{"formula": "tetragonal La2Cu4AlSi3", "sg": "P-4m2", "xc": "DFT-r2SCAN", "unscreened free-electron (Drude) plasma energy [eV]": 4.60, "lowest principal unscreened plasma frequency [eV]": 3.69, "energy of the lowest plasmon mode [eV]": 14.66, "solar absorptance of an opaque sample [%]": 45, "visible light transmittance of a 10 nm film [%]": 26, "energy width ΔE of the hyperbolic window [eV]": 0.00}
{"formula": "tetragonal Ca5PdPt2", "sg": "I4/mcm", "xc": "DFT-r2SCAN", "unscreened free-electron (Drude) plasma energy [eV]": 2.48, "lowest principal unscreened plasma frequency [eV]": 2.29, "energy of the lowest plasmon mode [eV]": 9.62, "Q_LSP (−ε′/ε″) at 633 nm": 0.42, "solar absorptance of an opaque sample [%]": 44, "visible light transmittance of a 10 nm film [%]": 41}
{"formula": "monoclinic La3B2N3", "sg": "P2/m", "xc": "DFT-r2SCAN", "unscreened free-electron (Drude) plasma energy [eV]": 3.46, "lowest principal unscreened plasma frequency [eV]": 2.54, "energy of the lowest plasmon mode [eV]": 12.64, "solar absorptance of an opaque sample [%]": 61, "visible light transmittance of a 10 nm film [%]": 50, "energy width ΔE of the hyperbolic window [eV]": 0.25}
{"formula": "Ti3Ru4Al", "sg": "R-3m", "xc": "DFT-r2SCAN", "unscreened free-electron (Drude) plasma energy [eV]": 3.99, "lowest principal unscreened plasma frequency [eV]": 3.91, "energy of the lowest plasmon mode [eV]": 16.09, "solar absorptance of an opaque sample [%]": 45, "visible light transmittance of a 10 nm film [%]": 11, "energy width ΔE of the hyperbolic window [eV]": 0.00}